Calculated properties

With HSE06 + spin-orbit coupling, we obtain for electron carriers in rhombohedral Rh3InPbS2 (rhodium indium lead sulfide) [R-3m, no. 166] a (S²σ/τ)_max at room temperature of 2.6 ×10¹⁰ W/(m K² s), a (S²σ/τ)_max at T = 600 K of 8.1 ×10¹⁰ W/(m K² s) and a (S²σ/τ)_max at T = 900 K of 11 ×10¹⁰ W/(m K² s).